Computed values

Compound; Symmetry; Method; Remark; Result; experiment
rhombohedral C1 Ga1 Hf2; R3m; PET-OMAD-S (machine-learned potential); -; "shear modulus (Hill average) 82.15 GPa; Young's modulus (Hill average) 203.6 GPa; elastic constant C11 251.5 GPa; elastic constant C12 73.70 GPa; elastic constant C13 75.26 GPa; elastic constant C33 219.9 GPa"; -
orthorhombic Cu2 Ir1 Ti1; Pmm2; MACE-MPA-0 (machine-learned potential); -; "shear modulus (Hill average) 54.94 GPa; Young's modulus (Hill average) 148.0 GPa; Poisson's ratio (Hill average) 0.347; longitudinal speed of sound in a polycrystal 4.590 km/s; transverse speed of sound in a polycrystal 2.221 km/s; elastic Debye temperature 310.7 K"; -
tetragonal Al2 Ca1 Pt1 Zn1; I4mm; SevenNet-l3i5 (machine-learned potential); -; "shear modulus (Hill average) 20.32 GPa; Young's modulus (Hill average) 56.05 GPa; elastic constant C11 94.16 GPa; elastic constant C12 54.87 GPa; elastic constant C13 75.94 GPa; elastic constant C33 120.6 GPa"; -
tetragonal Cu1 In2 P1 Se2; I-4m2; PET-OMat-S (machine-learned potential); -; "shear modulus (Hill average) 24.35 GPa; Young's modulus (Hill average) 63.69 GPa; elastic constant C11 95.81 GPa; elastic constant C12 28.10 GPa; elastic constant C13 44.09 GPa; elastic constant C33 73.31 GPa"; -
cubic Ag1 Na1 S1; F-43m; PET-MAD-S 1.6+D3(BJ) (machine-learned potential); -; "shear modulus (Hill average) 20.61 GPa; Young's modulus (Hill average) 54.21 GPa; elastic constant C11 75.87 GPa; elastic constant C12 35.51 GPa; elastic constant C44 20.89 GPa; Poisson's ratio (Hill average) 0.316"; -
rhombohedral Cd1 Ga1 S1 Sb1; R3m; PBEsol; -; "shear modulus (Hill average) 25.03 GPa; Young's modulus (Hill average) 65.23 GPa; elastic constant C11 94.96 GPa; elastic constant C12 37.05 GPa; elastic constant C13 31.97 GPa; elastic constant C33 104.6 GPa"; -
cubic sodium sulfide; -; PBEsol; -; "shear modulus (Hill average) 18.35 GPa; Young's modulus (Hill average) 45.63 GPa; elastic constant C11 55.40 GPa; elastic constant C12 16.68 GPa; elastic constant C44 17.71 GPa"; C11 81.4 GPa (antifluorite), C12 33.4 GPa (antifluorite), C44 21.3 GPa (antifluorite)
Ag2BiAsO6; C2; SevenNet-0 (machine-learned potential); -; "shear modulus (Hill average) 14.43 GPa; Young's modulus (Hill average) 40.71 GPa; highest zone-centre vibration of the computed cell 591.8 cm⁻¹; Poisson's ratio (Hill average) 0.411; longitudinal speed of sound in a polycrystal 3.763 km/s; transverse speed of sound in a polycrystal 1.461 km/s"; -
ScGaAlN3; P3m1; PET-MAD-S 1.6 (machine-learned potential); -; "shear modulus (Hill average) 149.6 GPa; Young's modulus (Hill average) 370.7 GPa; elastic constant C11 485.7 GPa; elastic constant C12 140.7 GPa; elastic constant C13 85.26 GPa; elastic constant C33 534.6 GPa"; -
rhombohedral Ba3 O6 Se1; R-3; PBE0; -; "shear modulus (Hill average) 24.51 GPa; Young's modulus (Hill average) 68.28 GPa; elastic constant C11 142.3 GPa; elastic constant C12 86.38 GPa; elastic constant C13 86.76 GPa; elastic constant C33 152.3 GPa"; -
Li2H4O2BrI; Pmm2; PBEsol; -; "shear modulus (Hill average) 12.19 GPa; Young's modulus (Hill average) 31.39 GPa; Poisson's ratio (Hill average) 0.288; longitudinal speed of sound in a polycrystal 3.617 km/s; transverse speed of sound in a polycrystal 1.974 km/s"; -
trigonal Al1 As4 Ga5 Sb2; P3m1; PET-OMAD-S (machine-learned potential); -; "shear modulus (Hill average) 32.91 GPa; Young's modulus (Hill average) 83.08 GPa; elastic constant C11 105.5 GPa; elastic constant C12 40.86 GPa; elastic constant C13 26.01 GPa; elastic constant C33 127.4 GPa"; -
Fr6H2Br3Cl; Cm; PBEsol; -; "shear modulus (Hill average) 5.44 GPa; Young's modulus (Hill average) 13.95 GPa; highest zone-centre vibration of the computed cell 527.9 cm⁻¹; energy of mixing from Fr3HCl2 and Fr3HBr2 in the P-3m1 structure 1.142 meV/atom; Poisson's ratio (Hill average) 0.281; longitudinal speed of sound in a polycrystal 1.849 km/s"; -
monoclinic Bi1 Sb1 Se5 Sn2; Cm; PBEsol; -; "shear modulus (Hill average) 21.39 GPa; Young's modulus (Hill average) 54.44 GPa; Poisson's ratio (Hill average) 0.273; longitudinal speed of sound in a polycrystal 3.286 km/s; transverse speed of sound in a polycrystal 1.837 km/s; elastic Debye temperature 200.4 K"; -
Mn3Co4Si; I4/mmm; PET-OMat-S (machine-learned potential); -; "shear modulus (Hill average) 101.6 GPa; Young's modulus (Hill average) 262.7 GPa; elastic constant C11 375.3 GPa; elastic constant C12 96.11 GPa; elastic constant C13 167.7 GPa; elastic constant C33 293.6 GPa"; -
monoclinic Al2 As3 In2 Sb1; Cm; SevenNet-l3i5 (machine-learned potential); -; "shear modulus (Hill average) 22.64 GPa; Young's modulus (Hill average) 59.61 GPa; Poisson's ratio (Hill average) 0.317; Vickers hardness (empirical estimate) 3.418 GPa; longitudinal speed of sound in a polycrystal 4.262 km/s; transverse speed of sound in a polycrystal 2.208 km/s"; -
tetragonal Cu1 In1 Ni2; P4/mmm; MACE-MPA-0 (machine-learned potential); -; "shear modulus (Hill average) 59.89 GPa; Young's modulus (Hill average) 157.0 GPa; elastic constant C11 199.2 GPa; elastic constant C12 94.43 GPa; elastic constant C13 123.2 GPa; elastic constant C33 166.8 GPa"; -
TiNb2Ni2Ru; I4/mmm; PET-OMat-S (machine-learned potential); -; "shear modulus (Hill average) 57.02 GPa; Young's modulus (Hill average) 155.2 GPa; highest zone-centre vibration of the computed cell 319.5 cm⁻¹; Poisson's ratio (Hill average) 0.361; longitudinal speed of sound in a polycrystal 5.530 km/s; transverse speed of sound in a polycrystal 2.581 km/s"; -
Mo3Co3Al2; R32; PET-OMat-S (machine-learned potential); -; "shear modulus (Hill average) 46.69 GPa; Young's modulus (Hill average) 129.6 GPa; elastic constant C11 257.1 GPa; elastic constant C12 177.7 GPa; elastic constant C13 148.3 GPa; elastic constant C33 267.1 GPa"; -
rhombohedral Mg6 O7 Zn1; R-3m; PET-OMat-S (machine-learned potential); -; "shear modulus (Hill average) 101.9 GPa; Young's modulus (Hill average) 250.5 GPa; elastic constant C11 310.4 GPa; elastic constant C12 83.33 GPa; elastic constant C13 68.38 GPa; elastic constant C33 326.3 GPa"; -
tetragonal Ga1 Si2 Zr1; I4/mmm; PET-OMAD-S (machine-learned potential); -; "shear modulus (Hill average) 60.72 GPa; Young's modulus (Hill average) 156.6 GPa; elastic constant C11 191.9 GPa; elastic constant C12 115.9 GPa; elastic constant C13 70.35 GPa; elastic constant C33 218.3 GPa"; -
hexagonal In1 Pd3; P63/mmc; PET-MAD-S 1.6 (machine-learned potential); -; "shear modulus (Hill average) 42.60 GPa; Young's modulus (Hill average) 115.7 GPa; elastic constant C11 195.4 GPa; elastic constant C12 111.2 GPa; elastic constant C13 97.06 GPa; elastic constant C33 218.9 GPa"; -
Ga4PAsSb2; P-4m2; LDA; -; "shear modulus (Hill average) 38.09 GPa; Young's modulus (Hill average) 95.59 GPa; elastic constant C11 120.9 GPa; elastic constant C12 28.26 GPa; elastic constant C13 46.40 GPa; elastic constant C33 101.0 GPa"; -
monoclinic Ge2 S1 Se2 Sn2 Te1; Cm; SevenNet-0 (machine-learned potential); doubtful: it relaxed to a cell whose proportions differ from the given one's by over 8%; "shear modulus (Hill average) 7.58 GPa; Young's modulus (Hill average) 19.78 GPa; highest zone-centre vibration of the computed cell 215.6 cm⁻¹; energy of mixing from GeSnSSe and GeSnTeSe in the Cm structure -2.076 meV/atom; Poisson's ratio (Hill average) 0.305; longitudinal speed of sound in a polycrystal 2.272 km/s"; -